{"compound": "monoclinic ordered Cd0.5Zn0.5WO4", "space_group": "P2", "system": "uniaxial [001] strain of +1.6%, laterally clamped", "method": "DFT (PBE)", "remark": "doubtful", "m_h* (harmonic average over directions) [m₀]": 1.886}
{"compound": "tetragonal Pb3ZnO4", "space_group": "P4mm", "system": "-0.5% [100] uniaxial strain", "method": "PBE+D3(BJ)", "m_h* (harmonic average over directions) [m₀]": 1.926, "elastic strain energy [meV/atom]": 0.020, "σ_uniaxial (tensile > 0) [GPa]": -0.040}
{"compound": "trigonal ordered Mg0.25Cd0.5Zn0.25Te", "space_group": "P3m1", "method": "DFT (PBEsol)", "m_h* (harmonic average over directions) [m₀]": 0.228, "Hill shear modulus [GPa]": 14.16, "polycrystalline Young's modulus (Hill) [GPa]": 38.09, "C11 [GPa]": 60.27, "C12 [GPa]": 32.77}
{"compound": "monoclinic ordered Sr0.5Ca0.5Ag2O2", "space_group": "C2", "method": "r2SCAN+rVV10", "remark": "doubtful", "m_h* (harmonic average over directions) [m₀]": 1.915}
{"compound": "SnGe2Si3N8", "space_group": "Pm", "method": "DFT (PBE)", "remark": "doubtful", "m_h* (harmonic average over directions) [m₀]": 1.907}
{"compound": "monoclinic SnZrO4", "space_group": "C2", "method": "LAK", "remark": "doubtful", "m_h* (harmonic average over directions) [m₀]": 3.458}
{"compound": "tetragonal ordered Zr0.75Ti0.25O2", "space_group": "I-42m", "system": "+1.5% equibiaxial strain in (001)", "method": "DFT (PBEsol)", "remark": "doubtful", "m_h* (harmonic average over directions) [m₀]": 1.727}
{"compound": "monoclinic TiZnO3", "space_group": "C2/m", "method": "DFT (PBE)", "remark": "doubtful", "m_h* (harmonic average over directions) [m₀]": 1.254}
{"compound": "Cd3Zn3S5Se", "space_group": "P3m1", "method": "DFT (PBEsol)", "m_h* (harmonic average over directions) [m₀]": 0.335, "Hill shear modulus [GPa]": 22.53, "polycrystalline Young's modulus (Hill) [GPa]": 60.72, "C11 [GPa]": 95.86, "C12 [GPa]": 52.32}
{"compound": "monoclinic ordered Sn0.25Ge0.75Te", "space_group": "Cm", "system": "-0.5% equibiaxial strain in (001)", "method": "DFT (r2SCAN)", "m_h* (harmonic average over directions) [m₀]": 0.172}
{"compound": "SnO2", "space_group": "P6222", "method": "DFT (r2SCAN)", "remark": "doubtful", "m_h* (harmonic average over directions) [m₀]": 6.444}
{"compound": "trigonal ordered GaP0.5As0.5", "space_group": "P3m1", "method": "DFT (PBE)", "m_h* (harmonic average over directions) [m₀]": 0.171}
{"compound": "rhombohedral ZrFe2CaO6", "space_group": "R3", "method": "DFT (PBE)", "remark": "doubtful", "m_h* (harmonic average over directions) [m₀]": 1.153}
{"compound": "B3 AlAs", "system": "-1.6% equibiaxial strain in (110)", "method": "GLLB-SC", "m_h* (harmonic average over directions) [m₀]": 0.291}
{"compound": "cubic perovskite AlYO3", "method": "rSCAN", "m_h* (harmonic average over directions) [m₀]": 0.761}
{"compound": "tetragonal ordered Ga0.25Al0.75N", "space_group": "P-4m2", "method": "PBEsol+D3(BJ)", "remark": "doubtful", "m_h* (harmonic average over directions) [m₀]": 0.629}